Simulation summary

amorphous indium gallium oxide with an atomic In:Ga ratio of 1:1, O atom (bonded to 1 In and 2 Ga; 3.10 Å from the defect) at an O vacancy (charge +2; the missing O was bonded to 3 Ga; nearest metals Ga at 2.2 Å, Ga at 2.2 Å, Ga at 2.8 Å, Ga at 2.9 Å and Ga at 3.5 Å) by r2SCAN (remark: not checked against measurements; a learned potential made the glass; without the cell's charged background, about 0.2 eV higher per unit of positive charge; with the core hole its sign may differ) -> initial-state contribution to the O 1s binding energy shift from the average over O atoms in the defect-free film 0.50 eV, initial-state chemical shift of the O 1s XPS binding energy from the same atom's defect-free value 0.42 eV